1. BiGaCl6 (R-3): GLLB-SC mean electron mass 0.82 electron masses
2. monoclinic Se2S (C2): DFT-LDA mean electron mass 0.28 electron masses
3. monoclinic Li2MnSnS4 (Pc): DFT (PBEsol) mean electron mass 0.95 electron masses
4. monoclinic Ge2Sn2SeTe3 (C2/m): DFT (r2SCAN) (remark: doubtful: the gap is so narrow that the bands may be inverted) mean electron mass 0.12 electron masses